When the (111) surface of Pd5Tl3 (C2/c) is calculated with DFT (r2SCAN), the specific surface energy is 1.0 J m-2.

When the (01-1) facet of triclinic Cd$_{14}$GeTe$_{16}$ (No. 1) is calculated with r2SCAN+rVV10 (remark: may be polar), the specific surface energy is 0.4 J m-2.

We ran r2SCAN+rVV10 on Mg(OH)F (P-3m1) (remark: or more) and found that its m$_h$* along the heaviest direction is 50 m_e.

We ran DFT (r2SCAN) on tetragonal Sc$_3$Hf$_4$NbN$_8$ (No. 123) and found that its K$_0$ is 262 GPa.